* thorium iridium boride ThIr₃B₂ (No. 191): r²SCAN volume-normalized absorption cross-section of a small spherical particle in water, averaged over λ = 700–1350 nm 3.2 μm² per μm³, volume-normalized absorption cross-section of a small spherical particle in water, averaged over λ = 400–700 nm 14.1 μm² per μm³
* RhAu₃Sn₄ intermetallic (No. 164): r²SCAN+rVV10 volume-normalized absorption cross-section of a small spherical particle in water, averaged over λ = 700–1350 nm 3.7 μm² per μm³, volume-normalized absorption cross-section of a small spherical particle in water, averaged over λ = 400–700 nm 13.8 μm² per μm³
* ZrRuRhCu intermetallic (No. 216), wavelength: 633, thickness: 10: r²SCAN volume-normalized absorption cross-section of a small spherical particle in water, averaged over λ = 700–1350 nm 3.8 μm² per μm³, average interband ε_2 from 800 to 2500 nm 73.8
* SrMgPt intermetallic (No. 62): r²SCAN volume-normalized absorption cross-section of a small spherical particle in water, averaged over λ = 700–1350 nm 5.6 μm² per μm³, volume-normalized absorption cross-section of a small spherical particle in water, averaged over λ = 400–700 nm 25.9 μm² per μm³
* CaLuNi intermetallic (No. 59): r²SCAN volume-normalized absorption cross-section of a small spherical particle in water, averaged over λ = 700–1350 nm 6.7 μm² per μm³, volume-normalized absorption cross-section of a small spherical particle in water, averaged over λ = 400–700 nm 30.6 μm² per μm³
* ZrRu₂Be intermetallic (No. 225), wavelength: 633, thickness: 10: r²SCAN volume-normalized absorption cross-section of a small spherical particle in water, averaged over λ = 700–1350 nm 3.6 μm² per μm³, average interband ε_2 from 800 to 2500 nm 62.4
* CdIn2Sn2 (P-3m1): r²SCAN+rVV10 volume-normalized absorption cross-section of a small spherical particle in water, averaged over λ = 700–1350 nm 1.0 μm² per μm³, volume-normalized absorption cross-section of a small spherical particle in water, averaged over λ = 400–700 nm 3.6 μm² per μm³
* CdSb₇As (No. 156): r²SCAN+rVV10 volume-normalized absorption cross-section of a small spherical particle in water, averaged over λ = 700–1350 nm 2.3 μm² per μm³, volume-normalized absorption cross-section of a small spherical particle in water, averaged over λ = 400–700 nm 7.3 μm² per μm³
* mercury antimonide Hg₇Sb₂ (No. 148): r²SCAN+rVV10 volume-normalized absorption cross-section of a small spherical particle in water, averaged over λ = 700–1350 nm 2.2 μm² per μm³, volume-normalized absorption cross-section of a small spherical particle in water, averaged over λ = 400–700 nm 11.1 μm² per μm³
* platinum palladium silicide Pt₂PdSi (No. 140): r²SCAN volume-normalized absorption cross-section of a small spherical particle in water, averaged over λ = 700–1350 nm 4.4 μm² per μm³, volume-normalized absorption cross-section of a small spherical particle in water, averaged over λ = 400–700 nm 13.2 μm² per μm³
* Heusler Pd₂HfIn: r²SCAN volume-normalized absorption cross-section of a small spherical particle in water, averaged over λ = 700–1350 nm 6.2 μm² per μm³, volume-normalized absorption cross-section of a small spherical particle in water, averaged over λ = 400–700 nm 19.5 μm² per μm³
* lithium nickel antimonide LiNiSb (No. 194), wavelength: 633, thickness: 10: GGA-PBEsol volume-normalized absorption cross-section of a small spherical particle in water, averaged over λ = 700–1350 nm 7.5 μm² per μm³, average interband ε_2 from 800 to 2500 nm 21.4
* BaSrMg₂Rh intermetallic (No. 59): r²SCAN volume-normalized absorption cross-section of a small spherical particle in water, averaged over λ = 700–1350 nm 7.7 μm² per μm³, volume-normalized absorption cross-section of a small spherical particle in water, averaged over λ = 400–700 nm 33.5 μm² per μm³
* Pd2AlSi (Fm-3m), wavelength: 633, thickness: 10: GGA-PBEsol volume-normalized absorption cross-section of a small spherical particle in water, averaged over λ = 700–1350 nm 5.8 μm² per μm³, average interband ε_2 from 800 to 2500 nm 23.9
* yttrium ruthenium germanide Y₂Ru₂Ge (No. 71): r²SCAN volume-normalized absorption cross-section of a small spherical particle in water, averaged over λ = 700–1350 nm 5.5 μm² per μm³, volume-normalized absorption cross-section of a small spherical particle in water, averaged over λ = 400–700 nm 13.9 μm² per μm³
* sodium strontium nickel germanide Na₃SrNiGe (No. 129): r²SCAN volume-normalized absorption cross-section of a small spherical particle in water, averaged over λ = 700–1350 nm 4.8 μm² per μm³, volume-normalized absorption cross-section of a small spherical particle in water, averaged over λ = 400–700 nm 71.1 μm² per μm³
* AuGaSn intermetallic (No. 198): r²SCAN+rVV10 volume-normalized absorption cross-section of a small spherical particle in water, averaged over λ = 700–1350 nm 2.3 μm² per μm³, volume-normalized absorption cross-section of a small spherical particle in water, averaged over λ = 400–700 nm 9.9 μm² per μm³
* YBC (Cmcm): r²SCAN+rVV10 volume-normalized absorption cross-section of a small spherical particle in water, averaged over λ = 700–1350 nm 7.2 μm² per μm³, volume-normalized absorption cross-section of a small spherical particle in water, averaged over λ = 400–700 nm 23.2 μm² per μm³
* Mg₂Cu intermetallic (No. 62), wavelength: 633, thickness: 10: r²SCAN volume-normalized absorption cross-section of a small spherical particle in water, averaged over λ = 700–1350 nm 1.4 μm² per μm³, average interband ε_2 from 800 to 2500 nm 56.0
* AuSb2 (Pa-3): r²SCAN volume-normalized absorption cross-section of a small spherical particle in water, averaged over λ = 700–1350 nm 3.9 μm² per μm³, volume-normalized absorption cross-section of a small spherical particle in water, averaged over λ = 400–700 nm 9.7 μm² per μm³
* SrPtIn intermetallic (No. 62): r²SCAN volume-normalized absorption cross-section of a small spherical particle in water, averaged over λ = 700–1350 nm 7.2 μm² per μm³, volume-normalized absorption cross-section of a small spherical particle in water, averaged over λ = 400–700 nm 21.4 μm² per μm³
* palladium gallium antimonide Pd₂GaSb (No. 31), wavelength: 633, thickness: 10: r²SCAN volume-normalized absorption cross-section of a small spherical particle in water, averaged over λ = 700–1350 nm 5.0 μm² per μm³, average interband ε_2 from 800 to 2500 nm 31.2
* Nb₆PdPt intermetallic (No. 200): r²SCAN+rVV10 volume-normalized absorption cross-section of a small spherical particle in water, averaged over λ = 700–1350 nm 2.7 μm² per μm³, volume-normalized absorption cross-section of a small spherical particle in water, averaged over λ = 400–700 nm 9.4 μm² per μm³
* NaBaNiGe (Cmcm): r²SCAN volume-normalized absorption cross-section of a small spherical particle in water, averaged over λ = 700–1350 nm 10.3 μm² per μm³, volume-normalized absorption cross-section of a small spherical particle in water, averaged over λ = 400–700 nm 43.3 μm² per μm³
* lutetium nickel germanide LuNiGe₂ (No. 63): r²SCAN volume-normalized absorption cross-section of a small spherical particle in water, averaged over λ = 700–1350 nm 6.6 μm² per μm³, volume-normalized absorption cross-section of a small spherical particle in water, averaged over λ = 400–700 nm 15.1 μm² per μm³
* barium palladium arsenide BaPdAs₂ (No. 63): r²SCAN volume-normalized absorption cross-section of a small spherical particle in water, averaged over λ = 700–1350 nm 7.0 μm² per μm³, volume-normalized absorption cross-section of a small spherical particle in water, averaged over λ = 400–700 nm 24.0 μm² per μm³
* AuSn3Sb6 (R-3m): r²SCAN volume-normalized absorption cross-section of a small spherical particle in water, averaged over λ = 700–1350 nm 1.3 μm² per μm³, volume-normalized absorption cross-section of a small spherical particle in water, averaged over λ = 400–700 nm 4.9 μm² per μm³
* YPtIn2 (Cmcm): r²SCAN volume-normalized absorption cross-section of a small spherical particle in water, averaged over λ = 700–1350 nm 5.2 μm² per μm³, volume-normalized absorption cross-section of a small spherical particle in water, averaged over λ = 400–700 nm 15.8 μm² per μm³
* Ga4Al6Sn (I4/mmm), wavelength: 633, thickness: 10: GGA-PBE volume-normalized absorption cross-section of a small spherical particle in water, averaged over λ = 700–1350 nm 0.5 μm² per μm³, average interband ε_2 from 800 to 2500 nm 100.6
* strontium rhodium arsenide SrRh₆As₄ (No. 187): r²SCAN volume-normalized absorption cross-section of a small spherical particle in water, averaged over λ = 700–1350 nm 4.8 μm² per μm³, volume-normalized absorption cross-section of a small spherical particle in water, averaged over λ = 400–700 nm 13.2 μm² per μm³
* MgPtGa2 (Fm-3m): r²SCAN volume-normalized absorption cross-section of a small spherical particle in water, averaged over λ = 700–1350 nm 5.2 μm² per μm³, volume-normalized absorption cross-section of a small spherical particle in water, averaged over λ = 400–700 nm 12.7 μm² per μm³
* Y3Al2 (P4/mbm), wavelength: 633, thickness: 10: GGA-PBEsol volume-normalized absorption cross-section of a small spherical particle in water, averaged over λ = 700–1350 nm 8.1 μm² per μm³, average interband ε_2 from 800 to 2500 nm 33.1